crystal, symmetry, case, method, remark, result
LiF, "Fm-3m, #225", "cleavage along the (110) plane, lithium and fluorine in the top layer of each fracture surface, split between planes spaced 1.41 Å apart", r2SCAN, on a k-mesh that may miss the band edges, "calculated band gap (rigidly separated, far apart) 6.28 eV"
amorphous InGaZnO4, -, "O atom (bonded to 1 Ga and 2 Zn; to 1 In, 1 Ga and 2 Zn without the defect; 3.49 Å from the defect) at interstitial H (charge -1; as H on metal; nearest metals Zn at 1.7 Å, Ga at 1.7 Å, Ga at 3.1 Å, In at 3.4 Å and In at 3.4 Å)", LAK on r²SCAN geometries, "such values missed their lab check; a learned potential made the glass; usually not the lowest form at this charge; includes a lasting rearrangement of the glass; the sign means little, as η is near 1", quadrupole coupling C_Q of ¹⁷O -2.64 MHz
the gas-phase dissociation GeH2(NMe3) → GeH2 + NMe3, -, -, ωB97M-V//ωB97X-D3(BJ), not checked against measurements, bond dissociation energy at 0 K 1.15 eV
the reaction CH3CH2CH2* → CH3CHCH2* + H* on Al-terminated Al3Ti(110), -, -, RPBE//rev-vdW-DF2, -, activation barrier from the adsorbed reactant 1.32 eV
isolated neutral B–C atom pair, -, "lowest state found, referenced to the free atoms", scalar-relativistic MP2, "not checked against measurements; less sure, as one determinant describes the pair poorly", interaction energy (0.8 Å apart) 20.23 eV
the L12 Al3Sc(111) / 3.5 Cl atoms per nm² / L12 Al3Sc(111) junction, -, "listed from the bottom up, close-packed rows parallel, the two leads aligned", r2SCAN, an idealized interface, mean Bader charge of the interlayer's Cl atoms -0.97 e; shortest Cl-Al distance 2.35 Å; shortest Cl-Sc distance 2.54 Å
"Cu (110), bare", -, "reaction Hf(NMe2)4 → Hf(NMe2)3* + NMe2* (Hf(NMe2)4 = tetrakis(dimethylamido)hafnium) at a full inhibitor layer of butanethiol (bound by BuSH → C4H9S* + ½ H2; 5.6 per nm²), less one molecule per cell,, 1.08 nm² supercell", optB88-vdW//r²SCAN+rVV10, "not checked against measurements; a surface atom is drawn up, over an unknown barrier; from a constrained structure, not a true saddle; the inhibitors move aside, over an unknown barrier", transition-state energy (relative to the separated reactants) 2.59 eV; activation barrier (from the adsorbed state) 3.62 eV
pristine amorphous HfO2, -, "HfCl4 adsorbed on a full inhibitor layer of (dimethylamino)trimethylsilane (bound by SiMe3(NMe2) → SiC3H9* + C2H6N*; 0.8 per nm²), 10 Pa gas pressure, 1.19 nm² cell", transition-state theory on ωB97M-V//r²SCAN+rVV10, not checked against measurements; one patch of a glass that a learned potential made; with estimated vibrations, "log10 of the equilibrium fractional coverage by the intact molecule, ignoring reactions (250 °C) 0.0"